α-cristobalite SiO2(101) with a single-silanol density of 4.9 nm⁻², band of the Si-O stretch of O bonded to Mo and Si (mixed with the Mo-O stretch of O bonded to Mo and Si; one mode per cell) at the reacting site after the step O-MoCl4* + NH3 → O-MoCl3(NH2)* + HCl (earlier: MoCl5 binds at O-H and loses Cl as HCl), 1.6 nm² cell
functional: rev-vdW-DF2
remark: such values missed their lab check in r2SCAN+rVV10; the product may have lower forms
harmonic wavenumber: 937 cm-1

β-Si3N4(0001) with NH2 and NH coverages of 6.0 and 6.0 nm⁻², band of the scissor of NH2 bonded to Si (3 modes per cell) at the reacting site before the step N-H* + RuCp2 → N-Ru(C5H5)* + CpH, 1.5 nm² cell
functional: GGA-PBEsol
remark: such values missed their lab check in r2SCAN+rVV10
harmonic wavenumber (intensity-weighted mean): 1442 cm-1

H–Si(100)(2×1) with one Si–H bond per dimer atom, band of the rock of CH3 bonded to C (mixed with the bend of CH bonded to two C and Hf; the higher in wavenumber of 2 such; 2 modes per cell) at the reacting site after the step Si-H* + Hf(MeCp)2Me(OMe) → Si-Hf(MeCp)2(OMe)* + CH4, 1.2 nm² cell
functional: r2SCAN+rVV10
remark: the product may have lower forms
harmonic wavenumber (intensity-weighted mean): 1043 cm-1
harmonic wavenumber with D in place of H: 862 cm-1

amorphous InGaZnO4 with 6.9 OH per nm², band of the In-O stretch of O bonded to Al, Ga and In (mixed with the bend of OH bonded to Al and In; one mode per cell) at the reacting site before the step O-H* + O-AlMe2* → (O)2AlMe* + CH4 (earlier: AlMe3 monomer binds at O-H and loses Me as CH4), 1.2 nm² cell
functional: rev-vdW-DF2
remark: such values missed their lab check in r2SCAN+rVV10; one small patch, and a learned potential made the glass; less sure, as it couples to atoms that were held
harmonic wavenumber: 370 cm-1

hafnia (HfO2) [No. 29], zirconium–nitrogen defect pair (Zr_{Hf}–N_{O}), charge +3, at a 3-fold site of O, C1 symmetry, local vibrational mode: the highest of 2, mainly a stretch of O-N
functional: PBEsol at r2SCAN's lattice
remark: its lab check passed, but had no case like this
harmonic wavenumber: 935 cm-1